Formula & Case & Method & Remark & Bader atomic charge of the Hf atom taking part in the reaction, at the transition state [e] & Bader atomic charge of the F atom taking part in the reaction, at the transition state [e] & Bader atomic charge of the Si atom taking part in the reaction, at the transition state [e] & Bader atomic charge of the N atom taking part in the reaction, at the transition state [e] \\
\hline
amorphous HfO$_2$ with a surface F density of 6.7 nm⁻² & reaction F* + SiMe3(NMe2) → NMe2* + SiMe3F (SiMe3(NMe2) = (dimethylamino)trimethylsilane), 1.19 nm² cell & r²SCAN+rVV10 & one patch of a glass that a learned potential made; the slab has a lower form & 2.79 & -0.85 & 2.97 & -1.24 \\